compound, space group, case, theory, remark, result, measured
β-magnesium pyrophosphate, C2/m, -, DD-RSH-CAM, -, calculated band gap 10.13 eV, -
hexagonal GeSe2 (germanium diselenide), P6_3mc, -1.5% biaxial strain in the (0001) plane, optPBE-vdW, -, calculated band gap 0.00 eV, unstrained GeSe2 (amorphous): optical gap = 2.25 eV
BeAg2SiS4, I-4, -, rSCAN, doubtful: it includes the strain energy of another functional's geometry, energy of formation -0.67 eV/atom, -
CsCdBiCl6, P312, on the lattice of TlCdBiCl6, DFT (r2SCAN), without LO-TO splitting, top optical phonon 263 cm-1, -
monoclinic YScW10, C2/m, -, r²SCAN+SOC, -, volume 16.8 Å³/atom, -
tetragonal MgSnN2 (magnesium tin nitride), I4_1/amd, -, hybrid DFT (HSE06), -, volume 11.1 Å³/atom, -
hexagonal Nb4B2SnSb, P-6m2, -, DFT-PBEsol, -, calculated band gap 0.00 eV, -
orthorhombic AgCu3Al4, Cmmm, -, HSE12s+SOC, -, density of states within about 0.2 eV of the Fermi level 0.222 states/eV per atom, -
trigonal Cd3Mg3S4Se2, P3m1, -, MACE-MPA-0 (machine-learned potential), -, volume 26.1 Å³/atom, -
rock-salt GaN, Fm-3m, -1% uniaxial strain along [001], PBEsol on HSE06 bands + SOC, -, "electron mobility at 300 K (mean over directions) 857.5 cm²/(V s); electron mobility at 300 K (along the stress) 533.1 cm²/(V s); electron mobility at 300 K (across the stress, on average) 1020 cm²/(V s); hole mobility at 300 K (mean over directions) 83.87 cm²/(V s); hole mobility at 300 K (along the stress) 99.89 cm²/(V s); hole mobility at 300 K (across the stress, on average) 75.86 cm²/(V s)", "unstrained GaN (P63mc): hole mobility = 0.001 m²/(V s) (298 K, low field); unstrained GaN (wurtzite, P63mc): electron mobility = 1250 cm²/(V s) (bulk)"
tetragonal LuCo2Ge2, I4/mmm, -3% uniaxial strain along [001], DFT (LDA), -, volume 14.4 Å³/atom, -
rhombohedral RbLi2SbBr6, R-3, -, mBEEF, doubtful, hole mass (harmonic mean over directions) 4.152 m_e, -
Ca2Y2AgAuTe6, Amm2, +2% biaxial strain in the (001) plane, DFT (r2SCAN), -, lattice constant a 11.66 Å; lattice constant b 4.389 Å; lattice constant c 14.25 Å; density 6.051 g/cm³; mean distance to the nearest neighbour 2.914 Å; shortest distance from Te to its first shell of neighbours 2.740 Å, -
orthorhombic Y2RhGe, Amm2, -, DFT-PBEsol, -, bulk modulus 93 GPa, -
InP (indium phosphide), -, -2.25% biaxial strain in the (110) plane, PET-MAD-S 1.6 (machine-learned potential), -, "energy relative to the unstrained cell 10.16 meV/atom; mean in-plane stress, positive in tension -2.876 GPa", -
trigonal SrAg2S2, P-3m1, -, DFT (LDA), -, lowest optical phonon at the zone centre (negative if imaginary) 74.52 cm⁻¹, -
monoclinic CaCdAl8O14, C2, +1.5% uniaxial strain along [010], DFT (r2SCAN), -, calculated smallest direct gap 3.988 eV, -
rhombohedral MgTiN2, R-3m, at 3 GPa, DFT (LDA), -, calculated band gap 0.23 eV, -
triclinic CaSnTe2, P1, -, DFT-PBEsol, -, calculated band gap 0.21 eV, -
cubic ScPtNiSn, F-43m, -, WC, -, energy of formation -0.76 eV/atom, -
tetragonal SrZn2Al2, I4/mmm, on the lattice of LaZn2Al2, DFT-PBEsol, -, "resistivity times mean free path, ρλ (along c) 13.46 10⁻¹⁶ Ω m²", -
trigonal GaAl5N6, P3m1, -2% uniaxial strain along [0001], DFT (r2SCAN), -, lattice constant a 3.115 Å; lattice constant c 14.91 Å; density 3.828 g/cm³; mean distance to the nearest neighbour 1.875 Å; shortest distance from N to its first shell of neighbours 1.860 Å; longest distance from N to its first shell of neighbours 1.938 Å, -
rhombohedral GaAl3P2Sb2, R3m, +3.6% shear strain between [11-20] and [1-100], B3PW91, -, calculated smallest direct gap 0.718 eV, -
Mg4SSe2Te, Pmm2, -, HISS, -, bulk modulus 50 GPa, -
trigonal Zn4SSe2Te, P3m1, -, DFT-PBEsol, -, elastic Debye temperature 268.6 K, -
tetragonal Al2TeSe4, I4/m, -, PET-OMAD-S (machine-learned potential), -, elastic constant C44 22.04 GPa; Poisson's ratio (Hill average) 0.150; longitudinal speed of sound in a polycrystal 3.371 km/s; transverse speed of sound in a polycrystal 2.163 km/s; elastic Debye temperature 241.8 K, -
trigonal Cs6OTe2, P-3m1, -, optPBE-vdW, -, energy of formation -1.18 eV/atom, -
monoclinic NiCu2Ag2, Cm, -, mBEEF, -, energy of formation 0.18 eV/atom, -
TiMo4, R-3m, -, hybrid DFT (HSE06), -, calculated band gap 0.00 eV, -
CsSrGaCl6, P312, -, DFT-PBEsol, -, energy of formation -1.82 eV/atom, -
Ca3MgAg2, P4/mmm, -, AM05, -, energy of formation -0.18 eV/atom, -
SnPb3, Pm-3m, -, DFT-PBEsol, -, density of states within about 0.4 eV of the Fermi level 0.484 states/eV per atom; shear modulus (Hill average) 12.74 GPa; Young's modulus (Hill average) 35.21 GPa; highest zone-centre vibration of the computed cell 74.49 cm⁻¹; Poisson's ratio (Hill average) 0.382; longitudinal speed of sound in a polycrystal 2.513 km/s, -